Calculated properties

At the rev-vdW-DF2 level, a thin (110)-oriented layer of Pd3PtW2 (approximately 9 Å thick, indexed in the unit cell of the ordered structure) shows a calculated band gap of 0.00 eV.
According to DFT (PBEsol), the (0 1 0) face of S2Sc6SeTe3 (space group C2/m) (film thickness 11.6 Å) has a calculated band gap of 0.00 eV.
At the DFT-LDA level, Ni2Zr (space group Fd-3m) shows a calculated band gap of 0.00 eV.
According to r2SCAN meta-GGA, the (1 0 0) face of Ir2La2Ni (space group Immm) (film thickness 4.3 Å) has a calculated band gap of 0.00 eV.
At the HISS+SOC level, the (1 0 0) face of Br3ClCs2Hg (space group Immm) (film thickness 13.6 Å) shows a calculated band gap of 2.40 eV.
At the HSE06 hybrid DFT level, Bi2CuK5 (space group R-3m) shows a calculated band gap of 0.72 eV.
At the HSE06 hybrid DFT level, the (1 1 0) face of Ni4Ti (space group I4/m) (film thickness 4.0 Å) shows a calculated band gap of 0.00 eV.
According to HSE06 hybrid DFT, GaRhZr4 (space group I422) has a calculated band gap of 0.00 eV.